{"compound": "adsorbate-free β-Si3N4(0001)", "system": "surface Si atom (bonded to 3 N, and to N of the adsorbate; 0.2 Å below the adsorbate-free surface's top heavy atom; one of 3 alike) beside intact adsorbed Hf(NEtMe)4, coverage 0.67 per nm²", "method": "PBEsol ΔSCF on r2SCAN+rVV10 geometries", "remark": "its lab check passed, but had no case like this; the surface is metastable, as it has a lower form; partly dissociated, with a bond stretched by over 18%", "EB(Si 2p3/2) (adsorbate-free surface E_vac = 0, calibrated to one experimental line) [eV]": 106.97, "Si 2p3/2 binding energy shift relative to the substrate peak [eV]": 0.25}
{"compound": "bare Nb(110)", "system": "ordered monolayer of the thiol C18H38S (R-SH → RS* + ½ H2, R = octadecyl), 5.21 molecules per nm², 2 per cell", "method": "rev-vdW-DF2", "remark": "this kind of calculation missed its lab check; such tilts were far too large", "average angle between the molecular tails and the surface normal [°]": 25.5}